{"compound": "HfO2 on Ge(001)", "system": "Ge atom (bonded to 1 F at 1.82 Å and 3 Ge at 2.42 to 2.58 Å; bonded to the added F; 0.8 Å into the Ge from the interface) at a Ge dangling bond (backed by three Ge) with added F (charge 0; at the interface) in a stack", "method": "HSE", "remark": "one small model of the interface", "ground-state intrinsic atomic orbital (IAO) charge on the germanium atom [e]": 0.48}